DFT results

[LAK on r²SCAN geometries] a-In–Ga–Zn–O with cation ratio In:Ga:Zn = 10:1:1, O atom (bonded to 3 In at 2.05 to 2.18 Å), defect-free, quenched sample 2 (remark: such values missed their lab check; a learned potential made the glass): C_Q(¹⁷O) = 3.48 MHz
[DFT (r2SCAN)] low-density amorphous InGaZnO4 (4.75 g/cm³), O atom (bonded to 1 Ga and 2 Zn; to 1 In, 1 Ga and 1 Zn without the defect; 2.35 Å from the defect) at an O vacancy (charge +2; the missing O was bonded to 2 In and 2 Zn; nearest metals Zn at 1.9 Å, Zn at 2.3 Å, In at 2.3 Å, In at 3.0 Å and Zn at 3.3 Å) (remark: such values missed their lab check; a learned potential made the glass; the structure isn't a minimum in HSE06; includes a lasting rearrangement of the glass): C_Q(¹⁷O) = 3.44 MHz, quadrupole asymmetry parameter η = 0.62
[r²SCAN with semicore states] amorphous In2O3, O atom (bonded to 3 In at 2.12 to 2.19 Å), defect-free, quenched sample 1 (remark: such values missed their lab check; a learned potential made the glass): C_Q(¹⁷O) = 4.31 MHz
[LAK on r²SCAN geometries] amorphous In-Ga-Zn oxide (In:Ga:Zn = 2:2:1), O atom (bonded to 3 Ga; 2.76 Å from the defect) at interstitial H (charge -1; as a hydroxyl; nearest metals Zn at 2.3 Å, Zn at 2.4 Å, Ga at 2.7 Å, Zn at 2.7 Å and Ga at 2.7 Å) (remark: such values missed their lab check; a learned potential made the glass; the structure isn't a minimum in HSE06; metals trap two of the electrons, and in HSE06 such forms are almost never as stable as charge +1): C_Q(¹⁷O) = 4.43 MHz
[HSE06 on r²SCAN geometries] a-In–Ga–Zn–O with cation ratio In:Ga:Zn = 1:2:1, O atom (bonded to 2 In and 1 Ga; 3.76 Å from the defect) at an O vacancy holding one H (charge +1; as H on metal; the missing O was bonded to 1 In, 1 Ga and 1 Zn; nearest metals Ga at 1.8 Å, In at 2.1 Å, Zn at 2.5 Å, Ga at 2.8 Å and Zn at 3.4 Å) (remark: such values missed their lab check; a learned potential made the glass): C_Q(¹⁷O) = 5.78 MHz
[HSE06 on r²SCAN geometries] a-In–Ga–Zn–O with cation ratio In:Ga:Zn = 3:1:2, O atom (bonded to 2 Ga and 1 Zn at 1.80 to 1.98 Å), defect-free, quenched sample 1 (remark: such values missed their lab check; a learned potential made the glass): C_Q(¹⁷O) = -5.18 MHz
[LAK on r²SCAN geometries] amorphous ternary oxide containing indium and gallium in a mole ratio of 3 to 1, O atom (bonded to 2 In and 1 Ga; 2.90 Å from the defect) at an O vacancy (charge +2; the missing O was bonded to 3 In and 1 Ga; nearest metals In at 2.2 Å, Ga at 2.3 Å, In at 2.3 Å, In at 2.8 Å and Ga at 3.1 Å) (remark: such values missed their lab check; a learned potential made the glass): C_Q(¹⁷O) = 5.14 MHz
[LAK on r²SCAN geometries] a-In–Ga–Zn–O with cation ratio In:Ga:Zn = 2:1:1, O atom (bonded to 4 In; 3.43 Å from the defect) at an O vacancy holding one H (charge +1; as H on metal; the missing O was bonded to 3 In and 1 Ga; nearest metals In at 2.0 Å, Ga at 2.0 Å, In at 2.7 Å, In at 3.3 Å and Ga at 3.6 Å) (remark: such values missed their lab check; a learned potential made the glass): C_Q(¹⁷O) = 3.46 MHz
[HSE06 on r²SCAN geometries] amorphous ternary oxide containing gallium and zinc in a mole ratio of 5 to 1, O atom (bonded to 1 Ga and 2 Zn; 2.85 Å from the defect) at an O vacancy holding one H (charge +1; as H on metal; the missing O was bonded to 3 Ga; nearest metals Ga at 1.8 Å, Ga at 2.0 Å, Ga at 2.0 Å, Zn at 3.2 Å and Ga at 3.4 Å) (remark: such values missed their lab check; a learned potential made the glass; includes a lasting rearrangement of the glass): C_Q(¹⁷O) = 5.47 MHz
[DFT (r2SCAN)] a-In–Ga–Zn–O with cation ratio In:Ga:Zn = 1:3:6, O atom (bonded to 1 In and 3 Zn; 3.41 Å from the defect) at an O vacancy (charge 0; the missing O was bonded to 2 In, 1 Ga and 1 Zn; nearest metals Zn at 1.8 Å, In at 1.8 Å, Ga at 2.3 Å, In at 2.6 Å and Zn at 3.3 Å) (remark: such values missed their lab check; a learned potential made the glass; it may ionize in a larger cell): C_Q(¹⁷O) = -2.39 MHz, quadrupole asymmetry parameter η = 0.27
[LAK on r²SCAN geometries] amorphous ternary oxide containing indium and zinc in a mole ratio of 1 to 1, O atom (bonded to 3 In and 1 Zn at 1.98 to 2.17 Å), defect-free, quenched sample 3 (remark: such values missed their lab check; a learned potential made the glass): C_Q(¹⁷O) = 1.86 MHz
[r²SCAN with semicore states] amorphous Ga2O3, O atom (bonded to 3 Ga at 1.88 to 1.96 Å), defect-free, quenched sample 4 (remark: such values missed their lab check; a learned potential made the glass): C_Q(¹⁷O) = 5.79 MHz
[HSE06 on r²SCAN geometries] a-In–Ga–Zn–O with cation ratio In:Ga:Zn = 2:1:3, O atom (of a hydroxyl; neighbours Zn at 1.98 Å (which has 4 O), Zn at 2.00 Å (4 O), Zn at 2.09 Å (4 O); H at 1.022 Å; 1.02 Å from the defect) at interstitial H (charge +1; as a hydroxyl; nearest metals Zn at 2.3 Å, Zn at 2.3 Å, Zn at 2.7 Å, Zn at 2.7 Å and Ga at 2.8 Å) (remark: such values missed their lab check; a learned potential made the glass): C_Q(¹⁷O) = -2.97 MHz, quadrupole asymmetry parameter η = 0.87
[HSE06 on r²SCAN geometries] amorphous ternary oxide containing indium and zinc in a mole ratio of 1 to 2, O atom (bonded to 3 Zn; 3.44 Å from the defect) at an O vacancy (charge +2; the missing O was bonded to 3 In and 1 Zn; nearest metals In at 2.3 Å, Zn at 2.5 Å, In at 2.7 Å, In at 3.2 Å and In at 3.3 Å) (remark: such values missed their lab check; a learned potential made the glass): C_Q(¹⁷O) = 4.88 MHz
[r²SCAN with semicore states] a-In–Ga–Zn–O with cation ratio In:Ga:Zn = 5:1:3, O atom (bonded to 3 In and 1 Zn at 2.00 to 2.22 Å), defect-free, quenched sample 2 (remark: such values missed their lab check; a learned potential made the glass; the sign means little, as η is near 1): C_Q(¹⁷O) = -2.28 MHz
[r²SCAN with semicore states] amorphous In-Ga-Zn oxide (In:Ga:Zn = 1:3:2), O atom (bonded to 3 Ga at 1.86 to 1.90 Å), defect-free, quenched sample 3 (remark: such values missed their lab check; a learned potential made the glass): C_Q(¹⁷O) = 5.96 MHz